Simulation summary

Q: What does MACE-MPA-0 (machine-learned potential) give for Ta10Ge5Si in Fmm2 (+1.2% biaxial strain in the (001) plane)?
A: The total energy per atom referenced to zero strain is 5.870 meV atom⁻¹ and the mean in-plane stress σ∥ (positive = tensile) is 4.665 GPa.

Q: What does PET-OMAD-S+D3(BJ) (machine-learned potential) give for Mg2ZnO3 in P-3m1 (+2.4% biaxial strain in the (0001) plane, other dimensions held)?
A: The total energy per atom referenced to zero strain is 14.32 meV atom⁻¹ and the mean in-plane stress σ∥ (positive = tensile) is 9.523 GPa.

Q: What does PET-MAD-S 1.6 (machine-learned potential) give for rocksalt TiN in Fm-3m, #225 ((111) biaxial strain, ε = +2.4%)?
A: The total energy per atom referenced to zero strain is 14.45 meV atom⁻¹ and the mean in-plane stress σ∥ (positive = tensile) is 9.987 GPa.

Q: What does MACE-MPA-0 (machine-learned potential) give for rhombohedral La₃YO₆ in R-3, #148 ((0001) biaxial strain, ε = -2%)?
A: The total energy per atom referenced to zero strain is 6.532 meV atom⁻¹ and the mean in-plane stress σ∥ (positive = tensile) is -2.983 GPa.

Q: What does PET-MAD-S 1.6 (machine-learned potential) give for a two-dimensional (2D) nanosheet of ordered PbS₀.₅Se₀.₅ (ε_biax = +0.5% in plane)?
A: The total energy per atom referenced to zero strain is 0.383 meV atom⁻¹ and the average in-plane stress (tensile positive) is 0.259 N/m.

Q: What does PET-OMat-S (machine-learned potential) give for Zr3Ti3Hg2 in R32 (+1% biaxial strain in the (10-10) plane)?
A: The total energy per atom referenced to zero strain is 2.432 meV atom⁻¹ and the mean in-plane stress σ∥ (positive = tensile) is 1.910 GPa.

Task: estimate the MEAM (force field) result for cubic diamond (C) (-3% equibiaxial strain in (001), other strain components zero).
Answer: total energy per atom referenced to zero strain 33.14 meV atom⁻¹ and mean in-plane stress σ∥ (positive = tensile) -33.43 GPa

Task: estimate the DFT-r2SCAN result for a two-dimensional (2D) nanosheet of CdTeMoO₆ (+3% in-plane uniaxial strain perpendicular to the shortest lattice vector, other dimensions fixed).
Answer: total energy per atom referenced to zero strain 3.067 meV atom⁻¹ and uniaxial stress (tension positive) 2.581 N/m

Q: What does DFT-PBE give for tetragonal HfO₂ ((001) biaxial strain, ε = -3%)?
A: The total energy per atom referenced to zero strain is 38.68 meV atom⁻¹ and the mean in-plane stress σ∥ (positive = tensile) is -18.77 GPa.

Task: estimate the DFT-PBE result for a sheet of MoS2 (+1.2% biaxial strain in its plane).
Answer: total energy per atom referenced to zero strain 4.310 meV atom⁻¹ and average in-plane stress (tensile positive) 1.906 N/m

Task: estimate the DFT-PBE result for a two-dimensional (2D) nanosheet of CaSn₃O₄ (ε_biax = +1% in plane).
Answer: total energy per atom referenced to zero strain 0.916 meV atom⁻¹ and average in-plane stress (tensile positive) 0.510 N/m

Q: What does GFN1-xTB (tight binding) give for zincblende GaN in F-43m, #216 (+1.5% axial strain in the [111] direction)?
A: The total energy per atom referenced to zero strain is 1.508 meV atom⁻¹ and the uniaxial stress σ (positive in tension) is 2.479 GPa.

Task: estimate the DFT-PBE result for monoclinic TaNb₂VO₁₀ in Pm, #6 (+2.4% axial strain in the [010] direction).
Answer: total energy per atom referenced to zero strain 4.765 meV atom⁻¹ and uniaxial stress σ (positive in tension) 4.798 GPa

Task: estimate the rigid-ion Morse (force field) result for rocksalt ZnO ((110) biaxial strain, ε = -1%).
Answer: total energy per atom referenced to zero strain 2.247 meV atom⁻¹ and mean in-plane stress σ∥ (positive = tensile) -4.036 GPa

Q: What does optB88-vdW give for TiWAs2 in Imm2 (+1% biaxial strain in the (010) plane, other dimensions held)?
A: The total energy per atom referenced to zero strain is 3.475 meV atom⁻¹ and the mean in-plane stress σ∥ (positive = tensile) is 3.253 GPa.

Task: estimate the DFT-PBEsol result for tetragonal ordered Si₀.₅Ge₀.₂₅Sn₀.₂₅ in P-4m2, #115 (+1% equibiaxial strain in (110), other strain components zero).
Answer: total energy per atom referenced to zero strain 2.241 meV atom⁻¹ and mean in-plane stress σ∥ (positive = tensile) 1.563 GPa